Computed values

- O vacancy near the interface of SiO$_{2}$ on Si$_{0.5}$Ge$_{0.5}$(001) strained to Si, a-SiO$_{2}$ side, 4.2 Å from interface 1, site with 2 Si nearest neighbors: r2SCAN (remark: one site in one model; shallow levels aren't counted) thermodynamically stable charge state for all Fermi levels in the Si$_{0.5}$Ge$_{0.5}$ gap 0.00 e